Calculated properties

TiO₂ in the rutile structure with Ge occupying 7 of the Ti sites in 8 formula units (one quasi-random realization, no residual stress) was studied in r2SCAN+rVV10 (remark: not checked against measurements), where its E − [0.125 E(rutile TiO₂) + 0.875 E(rutile GeO₂)] equals 40.1 meV per formula unit.